Simulation summary

With r2SCAN-L, we obtain for GePtO4 (space group P2/m) (remark: doubtful) an orientationally averaged effective hole mass (harmonic average) of 1.745 m_e.
With PBEsol+D3, we obtain for LaHCl2 (space group R3m) (remark: doubtful) an orientationally averaged effective hole mass (harmonic average) of 1.629 m_e.
With SG4, we obtain for RbSnAlF6 (space group P1) an orientationally averaged effective hole mass (harmonic average) of 2.125 m_e.
With GGA-PBEsol, we obtain for Ba4AlGa3O10 (space group Fmm2) (remark: doubtful) an orientationally averaged effective hole mass (harmonic average) of 2.176 m_e.
With LDA, we obtain for Ca2PbCl6 (space group C2/m) an orientationally averaged effective hole mass (harmonic average) of 1.609 m_e.
Calculations on Cs2CdZnF6 (space group Fm-3m) with r²SCAN (remark: doubtful) yield an orientationally averaged effective hole mass (harmonic average) of 1.125 m_e.
With LAK, we obtain for Ti4Pt4Sn3Si (space group P-43m) an orientationally averaged effective hole mass (harmonic average) of 0.684 m_e.
With OFR2, we obtain for Cd6S5Se (space group P3m1) an orientationally averaged effective hole mass (harmonic average) of 0.393 m_e.
Calculations on ordered Mg0.5Hg0.5O (space group R-3m) with optB88-vdW (remark: doubtful) yield an orientationally averaged effective hole mass (harmonic average) of 1.380 m_e.
Calculations on ordered In1.5Al0.5O3 (space group R-3) with r2SCAN+D3(BJ) (remark: doubtful) yield an orientationally averaged effective hole mass (harmonic average) of 4.119 m_e.
Calculations on Cd2YBiO6 (space group R3) with r2SCAN+rVV10 yield an orientationally averaged effective hole mass (harmonic average) of 3.488 m_e.
With LDA, we obtain for Bi4Se4IBr2Cl (space group Cm) an orientationally averaged effective hole mass (harmonic average) of 3.277 m_e, a VRH shear modulus G of 11.67 GPa, an aggregate Young's modulus Y (VRH) of 29.94 GPa, a highest Gamma-point phonon wavenumber of the calculated cell of 184.5 cm^-1 and a polycrystalline Poisson's ratio ν (Hill average) of 0.282.